* amorphous Ga-Zn-O with Ga:Zn = 1:2, O atom (bonded to 1 Ga and 3 Zn; 3.89 Å from the defect) at an O vacancy (charge +2; the missing O was bonded to 2 Ga and 2 Zn; nearest metals Zn at 2.1 Å, Ga at 2.2 Å, Ga at 2.5 Å, Zn at 2.6 Å and Zn at 3.1 Å): r2SCAN (remark: such values missed their lab check; a learned potential made the glass; includes a lasting rearrangement of the glass; the sign means little, as η is near 1) ¹⁷O quadrupole coupling constant (C_Q) -1.74 MHz, EFG tensor asymmetry 0.90
* amorphous In-Zn-O with In:Zn = 1:3, O atom (neighbours Zn at 1.91 Å (which has 4 O), Zn at 1.92 Å (4 O), In at 2.09 Å (6 O)), quenched, defect-free, sample ID 6: r2SCAN ΔSCF (remark: not checked against measurements; a learned potential made the glass) XPS chemical shift ΔEb of the O 1s level relative to its mean in the defect-free film -0.24 eV
* bare C54-phase TiSi2(001), surface Si atom (bonded to Si and 4 Ti, and to Sn of the adsorbate; level with the adsorbate-free surface's top heavy atom; one of 2 alike) beside reacted SnCl4 (split into Cl2Sn (on Si and Ti) and 2 × Cl (on Ti)), adsorbate coverage of 0.64 per nm²: RPBE ΔSCF on r2SCAN+rVV10 geometries (remark: its lab check passed, but had no case like this; the thin slab distorts; the surface is metastable, as it has a lower form; other products may be lower) Si 2p3/2 core-level binding energy relative to EF (calibrated against one experimental peak) 99.28 eV, Si 2p3/2 CLS relative to the substrate component 0.21 eV
* clean Rh(111), band of the C-H stretch of CH3 bonded to two Rh (the higher in wavenumber of 2 such; one mode per cell) at the reacting site after the step OMe* → O* + CH3* (earlier: OMe is adsorbed alone), cell area 1.0 nm²: r2SCAN+rVV10 (remark: such values missed their lab check in r2SCAN+rVV10; the product may have lower forms) band position (harmonic approximation) 3002 cm⁻¹, anharmonicity-corrected wavenumber (Morse model) 2867 cm⁻¹, harmonic frequency with H replaced by D 2175 cm⁻¹